DFT results

According to r²SCAN+rVV10, the band of the antisymmetric Si-O stretch of O bonded to two Si (one mode per cell) at the reacting site before the step O-SiMe3* + ZrCp(NMe2)3 → O-Zr(C5H5)(NMe2)2* + SiMe3(NMe2) (earlier: SiMe3(NMe2) binds at O-H and loses NMe2 as HNMe2) on α-cristobalite SiO2(101) with 4.9 single silanols per nm² (1.6 nm² cell) (remark: not checked against measurements) has an IR intensity per cell with the field normal to the surface of 310 km/mol.
According to DFT-PBEsol, the band of the antisymmetric deformation of CH3 bonded to O (4 modes per cell) at the reacting site after the step N-H* + Si(nPr)(OMe)3 → N-Si(nPr)(OMe)2* + MeOH on β-Si3N4(0001) with 6.0 NH2 and 6.0 NH per nm² (1.5 nm² cell) (remark: not checked against measurements; the product may have lower forms) has an IR intensity per cell with the field normal to the surface of 3.4 km/mol.
According to DFT-PBEsol, the band of the rock of AsH2 bonded to Si (one mode per cell) at the reacting site after the step AsH3(g) → AsH2* + H* (at the two atoms of one dimer (bare Si and bare C)) on silicon (001) (clean, 2x1 reconstruction) (2.4 nm² cell) (remark: not checked against measurements; the product may have lower forms; rough, from few k-points) has an absolute IR intensity A per cell (E ∥ surface, both directions summed) of 480 km/mol.
At the DFT-PBEsol level, the band of the rock of CH3 bonded to Ru and Si (the 2nd highest in wavenumber of 3 such; one mode per cell) at the reacting site before the step Cl* + SiMe3* → SiMe3Cl (earlier: SiMe3Cl dissociates at its bond to Cl) on clean (0001) surface of ruthenium (1.0 nm² cell) (remark: not checked against measurements) shows an IR intensity per cell with the field normal to the surface of 0.0 km/mol.
According to r²SCAN+rVV10, the band of the antisymmetric deformation of CH3 bonded to Si (6 modes per cell) at the reacting site after the step SiHMe3 → SiMe3* + H* on clean (111) surface of iridium (1.0 nm² cell) (remark: not checked against measurements; the product may have lower forms) has an IR intensity per cell with the field normal to the surface of 3.1 km/mol.